Computed values

1. KInO2 (potassium indium oxide) (P63/mmc): PBEsol CBM effective mass 0.31 m_0